{"compound": "RbAg2Br2Cl", "space_group": "P21/m, no. 11", "method": "r2SCAN+rVV10", "zz component of the Cl electric-field-gradient tensor in its principal axis system [×10²¹ V/m²]": 7.26, "Cl quadrupolar asymmetry parameter ηQ": 0.76, "magnitude of the Cl quadrupole coupling constant [MHz]": 14.3, "highest Cl NQR frequency [MHz]": 7.83}